DFT results

Task: estimate the LAK on r2SCAN geometries result for an In atom (bonded to 5 O; 3.82 Å from the defect) at an O vacancy holding one H (charge +1; as H on metal; the missing O was bonded to 2 In and 1 Ga; nearest metals Ga at 1.7 Å, In at 2.1 Å, Zn at 3.3 Å, In at 3.4 Å and In at 3.6 Å) in amorphous InGaZnO4 of low density (4.75 g/cm³) (remark: such values missed their lab check, which had only other elements; a learned potential made the glass; includes a lasting rearrangement of the glass).
Answer: ¹¹⁵In C_Q -106 MHz